| Formula | Symmetry | Case | Method | Remark | Result |
|---|---|---|---|---|---|
| Si2N2O | Cmc21 | +2% uniaxial strain parallel to [100] | PET-MAD-S 1.6 (machine-learned potential) | - | energy relative to the unstrained cell 4.169 meV/atom; uniaxial stress, positive in tension 5.669 GPa |
| CuGaSi | P4/nmm | (001) in-plane biaxial strain of -1.5% | GGA-PBE | doubtful | energy relative to the unstrained cell 1.305 meV/atom |
| Ca5Ga2As6 | Pbam | (100) in-plane biaxial strain of +2.4% | GGA-PBEsol | - | energy relative to the unstrained cell 9.946 meV/atom; mean in-plane stress, positive in tension 2.805 GPa |
| Cs2PdI6 | Fm-3m | -1% uniaxial strain along [110] | GGA-PBEsol | - | energy relative to the unstrained cell -0.038 meV/atom; uniaxial stress, positive in tension -0.059 GPa |
| Zr3GeO8 | I-42m | -0.5% uniaxial strain along [100] | SevenNet-l3i5+D3(BJ) (machine-learned potential) | - | energy relative to the unstrained cell 0.203 meV/atom; uniaxial stress, positive in tension -1.082 GPa |
| Sr2GaTaO6 | I4/m | -1% uniaxial strain parallel to [001] | PET-OMat-S (machine-learned potential) | - | energy relative to the unstrained cell 0.771 meV/atom; uniaxial stress, positive in tension -1.916 GPa |
| HfZrTiSe6 | - | ultrathin sheet, biaxial in-plane strain ε = -1.2% | GGA-PBE | - | energy relative to the unstrained cell 3.360 meV/atom; mean in-plane stress, positive in tension -0.936 N/m |
| TiMo | Cmmm | +3% uniaxial strain parallel to [001] | EAM (force field) | doubtful: it relaxed to a cell whose proportions differ from the given one's by over 8% | energy relative to the unstrained cell 10.02 meV/atom; uniaxial stress, positive in tension 6.433 GPa |